Computed values

[rev-vdW-DF2] elementary step AlClI* + * → AlI* + Cl* on Al3Ta(110) with Al termination (remark: this method puts whole depositions too far uphill; the surface itself rearranges): ΔE_r (each adsorbed species calculated separately) = 0.46 eV
[rev-vdW-DF2] the reaction Ti(CH3)2* → Ti(CH2)(CH3)* + H* on Al-terminated Al3Ti(110) (remark: this method puts whole depositions too far uphill): ΔE_r (each adsorbed species calculated separately) = 0.27 eV
[RPBE//rev-vdW-DF2] WO(OH)Cl2* → WO2Cl2* + H* on the Si-terminated tetragonal WSi2(112) surface (remark: this method puts whole depositions too far uphill; the surface itself rearranges): ΔE_r (each adsorbed species calculated separately) = -1.10 eV
[RPBE//r2SCAN+rVV10] β-Si3N4(0001) terminated with 6.0 NH2 and 6.0 NH groups per nm², reaction N-H* + N-SiH(NMe2)2* → (N)2SiH(NMe2)* + HNMe2 (later ligand exchange; following N-H* + SiH(NMe2)3 → N-SiH(NMe2)2* + HNMe2; the grafted Si is bonded to one NH of the surface), 1.50 nm² supercell (remark: not checked against measurements; may be largely strain): ΔE_rxn (separated products) = 0.62 eV, energy of reaction to the adsorbed products (desorption not included) = 0.74 eV, E_des (product) = -0.12 eV
[r2SCAN+rVV10//rev-vdW-DF2] surface reaction SiBrCH3* → CH3* + SiBr* on the Si termination of TiSi(210) indexed with b < c < a (remark: not checked against measurements): ΔE_r (each adsorbed species calculated separately) = 0.79 eV
[r2SCAN+rVV10//rev-vdW-DF2] *CH2NH2 → *CH2NH + *H on the N/Ti-terminated TiN(100) facet (remark: not checked against measurements): ΔE_r (each adsorbed species calculated separately) = 0.83 eV
[HSE06-D3(BJ)//r2SCAN+rVV10] otherwise H-passivated Ge(001)-2×1 surface, reaction BH3(g) → BH2* + H* (dissociative adsorption) at the two atoms of one dimer (bare Ge and bare Ge), 2.56 nm² supercell (remark: not checked against measurements; other bonds change too): ΔE_rxn from the separated reactants to the product = -1.77 eV
[optB88-vdW//rev-vdW-DF2] surface reaction CHCHCHCHCHCH_ads → CHCHCHCH_ads + C2H2_ads over Mo(110) (remark: not checked against measurements): ΔE_r (each adsorbed species calculated separately) = -1.04 eV
[RPBE//rev-vdW-DF2] Ir(C2H4)_ad → Ir_ad + C2H4_ad on I/Ir(111) (3.9 preadsorbed I atoms/nm²), supercell area of 1.03 nm² (remark: this method puts whole depositions too far uphill): ΔE_r (each adsorbed species calculated separately) = 0.80 eV
[RPBE//r2SCAN+rVV10] α-cristobalite SiO2(101) surface with a single-silanol density of 4.9 nm⁻², reaction O-Hf(NEtMe)3* + MeNH2 → O-Hf(NHMe)(NEtMe)2* + HNEtMe (co-reactant's ligand exchange; following O-H* + Hf(NEtMe)4 → O-Hf(NEtMe)3* + HNEtMe; the grafted Hf is bonded to one O and one OH of the surface), 1.63 nm² supercell (remark: not checked against measurements; other bonds change too): reaction energy from separated reactants to separated products = -1.46 eV, reaction energy from separated reactants to adsorbed products, before desorption = -0.22 eV
[r2SCAN+rVV10] amorphous Si2N2O with 1.7 NH2, 3.4 OH and 3.4 NH per nm², reaction N-H* + SiCl4 → N-SiCl3* + HCl, 1.18 nm² cell (remark: not checked against measurements; its edge-sharing tetrahedra may be unusually reactive; one patch of a glass that a learned potential made; the adsorbed by-product has given its proton to another atom; the slab has a lower form): reaction energy from the separated reactants to the adsorbed products = -0.96 eV, byproduct desorption energy, E_des = 0.85 eV
[rev-vdW-DF2//r2SCAN+rVV10] W (110), bare, reaction Mo(CO)6 → Mo(CO)5* + CO* at a full inhibitor layer of CF3COOH (bound by CF3COOH → C2OF3* + O* + ½ H2; 3.4 per nm²), surface cell area 1.48 nm² (remark: not checked against measurements; the inhibitors move aside, over an unknown barrier): reaction energy from the separated reactants to the adsorbed products = -0.16 eV
[optB88-vdW//rev-vdW-DF2] reaction CHC* + O* → C2* + OH* on the Ru(10-15) surface (remark: not checked against measurements): ΔE_r (each adsorbed species calculated separately) = 0.41 eV
[rev-vdW-DF2] reaction Si2H6* → 2 SiH3* on Si-terminated CoSi2(111) precovered with 3.6 CO per nm², supercell area of 1.12 nm² (remark: not checked against measurements): ΔE_r (each adsorbed species calculated separately) = -0.87 eV
[RPBE//rev-vdW-DF2] surface reaction Al(CH3)Cl_ads → AlCl_ads + CH3_ads over Rh(111) (remark: this method puts whole depositions too far uphill): ΔE_r (each adsorbed species calculated separately) = 0.04 eV
[rev-vdW-DF2] reaction SiH3N(CH3)2* → N(CH3)2* + SiH3* on Si/Ti-terminated C54-TiSi2(131) (axes a < b < c) (remark: not checked against measurements): ΔE_r (each adsorbed species calculated separately) = -0.54 eV
[r2SCAN+rVV10//rev-vdW-DF2] the reaction Al(EtCp)I2* → AlI2* + (EtCp)* on Al/Ir-terminated IrAl(110) (remark: this method puts whole depositions too far uphill): ΔE_r (each adsorbed species calculated separately) = 0.33 eV
[RPBE//rev-vdW-DF2] MoOBr2(ads) → MoBr2(ads) + O(ads) on hexagonal MoSi2(10-11) (Si termination) (remark: this method puts whole depositions too far uphill): ΔE_r (each adsorbed species calculated separately) = 0.04 eV
[rev-vdW-DF2] elementary step NbCl5* + SiI3* → NbCl4* + SiClI3* on Si-terminated NbSi2(10-12) (remark: this method puts whole depositions too far uphill): ΔE_r (each adsorbed species calculated separately) = 0.78 eV
[optB88-vdW//r2SCAN+rVV10] Cu (111), bare, reaction Si2Cl6 → Si(SiCl3)Cl2* + Cl* at a full inhibitor layer of butanethiol (bound by BuSH → C4H9S* + ½ H2; 6.1 per nm²), less one molecule per cell,, surface cell area 1.48 nm² (remark: not checked against measurements; a product has no bond to the surface, and might desorb): reaction energy from the separated reactants to the adsorbed products = 0.10 eV
[rev-vdW-DF2] the reaction CH2C(CH)OH* → CH2C(CH)O* + H* on Pt(111) (remark: not checked against measurements): ΔE_r (each adsorbed species calculated separately) = 0.27 eV
[rev-vdW-DF2] reaction Al(CH3CH(CH2)CH3)2(CH3)* → Al(CH3CH(CH2)CH3)2* + CH3* on Al-terminated γ-TiAl(110) (remark: this method puts whole depositions too far uphill): ΔE_r (each adsorbed species calculated separately) = -0.12 eV
[r2SCAN+rVV10//rev-vdW-DF2] PH2_ad → PH_ad + H_ad on IrSi (011) (Si-terminated, axes b < a < c) (remark: not checked against measurements): ΔE_r (each adsorbed species calculated separately) = -0.22 eV
[optB88-vdW//r2SCAN+rVV10] a-HfO2 with a surface OH coverage of 6.7 per nm², reaction O-[C4H12NSi]* + Hf(MeCp)2Me2 → O-Hf(MeCp)2Me* + [C4H12NSi]Me (Hf(MeCp)2Me2 = dimethylbis(methylcyclopentadienyl)hafnium) at a full inhibitor layer of bis(dimethylamino)dimethylsilane (bound by SiMe2(NMe2)2 + H* → SiC4H12N* + C2H7N; 1.7 per nm²), less one molecule per cell,, surface cell area 1.19 nm² (remark: not checked against measurements; one patch of a glass that a learned potential made; other bonds change too): reaction energy from the separated reactants to the adsorbed products = -1.67 eV, reaction energy from the separated reactants to the separated products = -0.24 eV
[rev-vdW-DF2] SiCl3CH3_ad → SiCl2CH3_ad + Cl_ad on δ-Ni2Si (100) (Ni-terminated, axes b < a < c) (remark: not checked against measurements): ΔE_r (each adsorbed species calculated separately) = -0.98 eV
[optB88-vdW//rev-vdW-DF2] the reaction SiH4* → SiH3* + H* on Si-terminated ZrSi2(021) (axes c < a < b) (remark: not checked against measurements): ΔE_r (each adsorbed species calculated separately) = -1.26 eV
[r2SCAN+rVV10] Nb(110) bearing 0.8 terrace Cl per nm², etch step *NbCl2 + *Cl → NbCl3(g) (the Nb is an adatom, and takes Cl from the terrace), 1.23 nm² supercell (remark: not checked against measurements): ΔE_rxn before desorption of the products = 0.60 eV, ΔE_reaction (product adsorbed, most stable form found) = 0.40 eV
[r2SCAN+rVV10//rev-vdW-DF2] *CH3C(CH2)NC(CH3)N → *CH3C(CH)NC(CH3)N + *H on the Al/Ni-terminated NiAl(110) facet (remark: not checked against measurements): ΔE_r (each adsorbed species calculated separately) = -0.24 eV
[r2SCAN+rVV10] Co (0001), bare, reaction Ru(tmm)(CO)3 → Ru(tmm)(CO)2* + CO* (Ru(tmm)(CO)3 = tricarbonyl(trimethylenemethane)ruthenium) at a full inhibitor layer of aniline (bound by aniline → C6H6N* + ½ H2; 2.0 per nm²), surface cell area 1.47 nm² (remark: not checked against measurements; the inhibitors move aside, over an unknown barrier): reaction energy from the separated reactants to the adsorbed products = -1.84 eV
[RPBE//r2SCAN+rVV10] bare m-ZrO2(-111) surface, ligand transfer O* + SOCl2 → O-SOCl* + Cl*, which hands Cl to a top Zr atom (originally bonded to 6 O), 1.33 nm² supercell (remark: not checked against measurements; the ligand ends on another atom): ΔE from the separated reactants to the product = -1.22 eV
[RPBE//r2SCAN+rVV10] mono-F-terminated Si(100)-(2×1) (one F bonded to each dimer atom), etch step (*Si)SiF3 + F2(g) → *SiF + SiF4(g) (F2 breaking the last Si-Si back bond; once the site has reacted with 2 F2), 1.18 nm² supercell (remark: not checked against measurements): reaction energy from the separated reactants to the separated products = -7.89 eV
[RPBE//rev-vdW-DF2] CH2NH(a) → CH2(a) + NH(a) at the Si-terminated NiSi2(111) surface (remark: not checked against measurements): ΔE_r (each adsorbed species calculated separately) = 0.59 eV